GGA-PBEsol predicts that NiZn3 in I4/mmm, tetragonal has an electrical resistivity at 300 K of 8.6 uOhm cm. r²SCAN predicts that V5Ni in Cmmm, orthorhombic (at p = 6 GPa) has an a-axis length of 2.970 angstrom, a unit-cell edge length b of 12.05 angstrom, a lattice parameter c of 4.141 angstrom, a density of 7.020 g/cc, an average nearest-neighbor distance ⟨d_NN⟩ of 2.483 angstrom and a d_min(Ni–first shell) of 2.483 angstrom.